Q: What does r2SCAN+SOC give for the V_Se^{0} defect (next to 1 Ta and 2 Zr) in a sheet of ordered Hf0.5Zr0.5TaSe4 (36-atom cell)?
A: The density of electronic states g(E) within roughly 0.4 eV on either side of the Fermi level is 0.295 states/eV per atom.

Q: What does PBEsol give for NiCu4Al2 in R3m?
A: The density of electronic states g(E) within roughly 0.4 eV on either side of the Fermi level is 0.421 states/eV per atom.